Calculated properties

[r2SCAN+rVV10 with HSE06 band edges] P21/m ZrTe3(001) on Fd-3m Gd2Ti2O7(110) (remark: this method failed a lab check: a barrier's change between two metals on one substrate; 4f levels left out): n-SBH = 1.15 eV, p-SBH = 3.34 eV
[hybrid DFT (HSE06)] P in place of Si at the interface of Al(001) on Si(001), 1.69×10¹⁴ per cm² (remark: a lone dopant may differ; an idealized interface; the same calculation in r2SCAN failed its lab check): Schottky barrier height for electrons = 0.72 eV, valence-band Schottky barrier = 0.43 eV
[r2SCAN+rVV10 with HSE06 band edges] I4/mmm TaNi2(110) on I4/mmm BaO2(001) (remark: this method failed a lab check: a barrier's change between two metals on one substrate): n-SBH = 3.02 eV, p-SBH = 0.84 eV
[r2SCAN+rVV10 with HSE06 band edges] Co(0001) bonded to La2O3(0001): n-SBH = 1.88 eV